cubic BeZn₃S₄ (space group P4̄3m) by DD-RSH-CAM -> calculated bandgap 4.67 eV
tetragonal NiAgCu₂ (space group I4/mmm) by DFT-r2SCAN -> DOS within ~0.2 eV of E_F 0.432 states/eV per atom, average Fermi velocity 5.843 10⁵ m/s